DFT results

Calculations on monoclinic Au2 Ge1 P2 (space group C2/m) with DFT-r2SCAN yield a number of electrons in occupied 5d states per Au atom of 9.6, a centroid of the occupied Au 5d PDOS (EF = 0) of -4.46 eV, a number of electrons in occupied 4s states per Ge atom of 1.5, a centroid of the occupied Ge 4s PDOS (EF = 0) of -8.54 eV, a number of electrons in occupied 4p states per Ge atom of 2.6 and a centroid of the occupied Ge 4p PDOS (EF = 0) of -3.97 eV.

Calculations on orthorhombic Ag3 P1 Se4 (space group Pmn21) with DFT-r2SCAN yield a number of electrons in occupied 4d states per Ag atom of 9.8, a centroid of the occupied Ag 4d PDOS (E_VBM = 0) of -3.63 eV, a number of electrons in occupied 3p states per P atom of 2.9, a number of electrons in occupied 4p states per Se atom of 4.6 and a centroid of the occupied Se 4p PDOS (E_VBM = 0) of -3.05 eV.

Calculations on monoclinic Cr1 Zn2 (space group C2/m) with DFT-r2SCAN yield a number of electrons in occupied 3d states per Cr atom of 5.3, a centroid of the occupied Cr 3d PDOS (EF = 0) of -2.09 eV, a number of electrons in occupied 3d states per Zn atom of 10 and a centroid of the occupied Zn 3d PDOS (EF = 0) of -7.68 eV.

With DFT-r2SCAN, we obtain for HgTl (space group Pm-3m) a number of electrons in occupied 5d states per Hg atom of 9.9, a centroid of the occupied Hg 5d PDOS (EF = 0) of -7.35 eV, a number of electrons in occupied 6s states per Tl atom of 1.8, a centroid of the occupied Tl 6s PDOS (EF = 0) of -5.92 eV, a number of electrons in occupied 6p states per Tl atom of 1.8 and a centroid of the occupied Tl 6p PDOS (EF = 0) of -3.28 eV.

Calculations on tetragonal Ir1 Ni2 Sn1 (space group P4/mmm) with DFT-r2SCAN yield a number of electrons in occupied 5p states per Sn atom of 2.8 and a centroid of the occupied Sn 5p PDOS (EF = 0) of -4.73 eV.

Calculations on orthorhombic Ag2 Eu1 In4 Na1 (space group Amm2) with DFT-r2SCAN yield a number of electrons in occupied 5d states per Eu atom of 1.7, a centroid of the occupied Eu 5d PDOS (EF = 0) of -2.89 eV, a number of electrons in occupied 4f states per Eu atom of 6.9, a centroid of the occupied Eu 4f PDOS (EF = 0) of -0.36 eV, a number of electrons in occupied 4d states per Ag atom of 9.7 and a centroid of the occupied Ag 4d PDOS (EF = 0) of -5.29 eV.

Calculations on Eu2PBr (space group R-3m) with r2SCAN+rVV10 yield a number of electrons in occupied 5d states per Eu atom of 1.4, a centroid of the occupied Eu 5d PDOS (EF = 0) of -3.57 eV, a number of electrons in occupied 4f states per Eu atom of 6.9, a centroid of the occupied Eu 4f PDOS (EF = 0) of -0.27 eV, a number of electrons in occupied 3p states per P atom of 3.9 and a centroid of the occupied P 3p PDOS (EF = 0) of -2.28 eV.

Calculations on triclinic C16H10Fe2N2O5S (space group P-1) with r2SCAN+rVV10 yield a number of electrons in occupied 2p states per C atom of 2.6, a centroid of the occupied C 2p PDOS (E_VBM = 0) of -5.70 eV, a number of electrons in occupied 2p states per O atom of 4.4, a centroid of the occupied O 2p PDOS (E_VBM = 0) of -6.60 eV, a number of electrons in occupied 3p states per S atom of 4.2 and a centroid of the occupied S 3p PDOS (E_VBM = 0) of -3.29 eV.

Calculations on monoclinic Au4 Ca3 Zn7 (space group C2/m) with DFT-r2SCAN yield a number of electrons in occupied 5d states per Au atom of 9.8, a centroid of the occupied Au 5d PDOS (EF = 0) of -4.97 eV, a number of electrons in occupied 3d states per Zn atom of 10 and a centroid of the occupied Zn 3d PDOS (EF = 0) of -7.53 eV.

With DFT-r2SCAN, we obtain for rhombohedral Ba3 Bi1 O6 (space group R-3) a number of electrons in occupied 2p states per O atom of 5.1 and a centroid of the occupied O 2p PDOS (EF = 0) of -1.22 eV.

Calculations on RhTi2Te4 (space group C2/m) with DFT-r2SCAN yield a number of electrons in occupied 4d states per Rh atom of 8.4, a centroid of the occupied Rh 4d PDOS (EF = 0) of -2.70 eV, a number of electrons in occupied 3d states per Ti atom of 2.9, a centroid of the occupied Ti 3d PDOS (EF = 0) of -1.98 eV, a number of electrons in occupied 5s states per Te atom of 1.8 and a centroid of the occupied Te 5s PDOS (EF = 0) of -11.87 eV.

With DFT-r2SCAN, we obtain for monoclinic Pd7 Si4 Zr3 (space group C2/m) a number of electrons in occupied 4d states per Zr atom of 3.0, a centroid of the occupied Zr 4d PDOS (EF = 0) of -2.52 eV, a number of electrons in occupied 4d states per Pd atom of 9.2, a centroid of the occupied Pd 4d PDOS (EF = 0) of -4.01 eV, a number of electrons in occupied 3p states per Si atom of 3.0 and a centroid of the occupied Si 3p PDOS (EF = 0) of -3.81 eV.

With DFT-r2SCAN, we obtain for ErCuO3 (space group Pbcm) a number of electrons in occupied 5d states per Er atom of 1.2, a centroid of the occupied Er 5d PDOS (E_VBM = 0) of -2.98 eV, a number of electrons in occupied 3d states per Cu atom of 9.0, a centroid of the occupied Cu 3d PDOS (E_VBM = 0) of -3.04 eV, a number of electrons in occupied 2p states per O atom of 4.9 and a centroid of the occupied O 2p PDOS (E_VBM = 0) of -2.42 eV.

Calculations on K3NaRu2O8 (space group C2/c) with DFT-r2SCAN yield a number of electrons in occupied 3p states per K atom of 6.0, a centroid of the occupied K 3p PDOS (E_VBM = 0) of -13.05 eV, a number of electrons in occupied 4d states per Ru atom of 5.4, a centroid of the occupied Ru 4d PDOS (E_VBM = 0) of -5.77 eV, a number of electrons in occupied 2p states per O atom of 4.8 and a centroid of the occupied O 2p PDOS (E_VBM = 0) of -3.75 eV.

With DFT-r2SCAN, we obtain for HfTaW (space group Imma) a number of electrons in occupied 5d states per Hf atom of 2.9, a centroid of the occupied Hf 5d PDOS (EF = 0) of -1.25 eV, a number of electrons in occupied 5d states per Ta atom of 4.1, a centroid of the occupied Ta 5d PDOS (EF = 0) of -1.67 eV, a number of electrons in occupied 5d states per W atom of 5.0 and a centroid of the occupied W 5d PDOS (EF = 0) of -1.81 eV.

With DFT-r2SCAN, we obtain for tetragonal Ge2 La3 (space group P4/mbm) a number of electrons in occupied 5d states per La atom of 2.1, a centroid of the occupied La 5d PDOS (EF = 0) of -1.47 eV, a number of electrons in occupied 4f states per La atom of 0.1, a centroid of the occupied La 4f PDOS (EF = 0) of -1.15 eV, a number of electrons in occupied 4s states per Ge atom of 1.4 and a centroid of the occupied Ge 4s PDOS (EF = 0) of -7.96 eV.